Calculated properties

AgAu6Zn2 (space group C2/m, #12); DFT (r2SCAN); distance between the nearest gold and zinc atoms 2.70 Å; distance between the nearest silver and gold atoms 2.80 Å
CuGa10La2 (space group I4/mmm, #139); DFT (r2SCAN); dNN(Ga–Ga) 2.45 Å; distance between the nearest copper and gallium atoms 2.55 Å; distance between the nearest lanthanum and gallium atoms 3.30 Å
KBa2PuO6 (space group P21/c); r2SCAN+U; distance between the nearest plutonium and oxygen atoms 1.99 Å; distance between the nearest potassium and oxygen atoms 2.61 Å; distance between the nearest barium and oxygen atoms 2.65 Å
La2Mg3Sr (space group P4/mmm, #123); DFT (r2SCAN); distance between the nearest lanthanum and magnesium atoms 3.44 Å; distance between the nearest strontium and magnesium atoms 3.63 Å
Ag2CoZn5 (space group I4/mmm, #139); DFT (r2SCAN); distance between the nearest cobalt and zinc atoms 2.57 Å; dNN(Zn–Zn) 2.57 Å; distance between the nearest silver and zinc atoms 2.70 Å
Ba2Br6NaTl (space group R3, #146); r2SCAN+rVV10; distance between the nearest sodium and bromine atoms 2.95 Å; distance between the nearest barium and bromine atoms 3.17 Å; distance between the nearest thallium and bromine atoms 3.20 Å
Al2AuMg6 (space group P-62m, #189); DFT (r2SCAN); distance between the nearest magnesium and gold atoms 2.73 Å; distance between the nearest magnesium and aluminum atoms 2.91 Å
AgI6NaSn2 (space group R3, #146); r2SCAN+rVV10; distance between the nearest silver and iodine atoms 3.02 Å; distance between the nearest sodium and iodine atoms 3.12 Å; distance between the nearest tin and iodine atoms 3.15 Å
AgLa6Rh3 (space group P2_1/m, #11); DFT (r2SCAN); distance between the nearest lanthanum and rhodium atoms 2.80 Å; distance between the nearest lanthanum and silver atoms 3.26 Å
Ag2Br8RbTa (space group P-1, #2); r2SCAN+rVV10; distance between the nearest tantalum and bromine atoms 2.50 Å; distance between the nearest silver and bromine atoms 2.62 Å; distance between the nearest rubidium and bromine atoms 3.42 Å
LaMg4Pd2 (space group Cmmm, #65); DFT (r2SCAN); distance between the nearest magnesium and palladium atoms 2.68 Å; distance between the nearest lanthanum and palladium atoms 3.31 Å
PbTiWO6 (space group P-31c); DFT (r2SCAN); distance between the nearest tungsten and oxygen atoms 1.92 Å; distance between the nearest titanium and oxygen atoms 1.96 Å; distance between the nearest lead and oxygen atoms 2.55 Å
Cs3CuF7 (space group P4/mbm, #127); DFT (r2SCAN); distance between the nearest copper and fluorine atoms 1.77 Å; distance between the nearest cesium and fluorine atoms 2.97 Å
C14H20N2NiO8S2 (space group P-1, #2); r2SCAN+rVV10; distance between the nearest hydrogen and oxygen atoms 0.98 Å; distance between the nearest hydrogen and carbon atoms 1.08 Å; distance between the nearest carbon and oxygen atoms 1.26 Å; distance between the nearest nitrogen and carbon atoms 1.34 Å; dNN(C–C) 1.38 Å; distance between the nearest carbon and sulfur atoms 1.74 Å
I8K2Pa (space group C2/m, #12); r2SCAN+rVV10; distance between the nearest protactinium and iodine atoms 2.94 Å; dNN(I–I) 3.25 Å; distance between the nearest potassium and iodine atoms 3.37 Å
K2MoOCl5 (space group I4mm); r2SCAN+U+rVV10; distance between the nearest molybdenum and oxygen atoms 1.68 Å; distance between the nearest molybdenum and chlorine atoms 2.41 Å; distance between the nearest potassium and chlorine atoms 3.35 Å
C10H14CuN4O12 (space group P-1, #2); r2SCAN+rVV10; distance between the nearest oxygen and hydrogen atoms 0.97 Å; distance between the nearest nitrogen and hydrogen atoms 1.04 Å; distance between the nearest carbon and hydrogen atoms 1.07 Å; distance between the nearest carbon and oxygen atoms 1.22 Å; dNN(N–N) 1.32 Å; distance between the nearest carbon and nitrogen atoms 1.35 Å
Hf4N8Zr3 (space group C2/m, #12); DFT (r2SCAN); distance between the nearest hafnium and nitrogen atoms 2.17 Å; distance between the nearest zirconium and nitrogen atoms 2.26 Å
Ni2Pu2Sn (space group P4/mbm, #127); DFT (r2SCAN); dNN(Ni–Ni) 2.52 Å; distance between the nearest plutonium and nickel atoms 2.78 Å; distance between the nearest nickel and tin atoms 2.92 Å
Ba3Cu6La3O14 (space group Fmm2, #42); DFT (r2SCAN); distance between the nearest copper and oxygen atoms 1.84 Å; distance between the nearest lanthanum and oxygen atoms 2.47 Å; distance between the nearest barium and oxygen atoms 2.76 Å
As7Co12Mg2 (space group P-6, #174); DFT (r2SCAN); distance between the nearest cobalt and arsenic atoms 2.24 Å; distance between the nearest magnesium and arsenic atoms 2.82 Å
Bi2MgRh2 (space group Pmmn, #59); DFT (r2SCAN); distance between the nearest rhodium and bismuth atoms 2.76 Å; distance between the nearest magnesium and rhodium atoms 2.80 Å
CCrSi2TcY2 (space group Cm, #8); DFT (r2SCAN); distance between the nearest chromium and carbon atoms 1.88 Å; distance between the nearest technetium and carbon atoms 1.95 Å; distance between the nearest technetium and silicon atoms 2.43 Å; distance between the nearest chromium and silicon atoms 2.44 Å; distance between the nearest yttrium and carbon atoms 2.59 Å
Ca3Zn6Ge5 (space group Pmmn); DFT (r2SCAN); distance between the nearest zinc and germanium atoms 2.48 Å; dNN(Zn–Zn) 2.62 Å; distance between the nearest calcium and germanium atoms 3.07 Å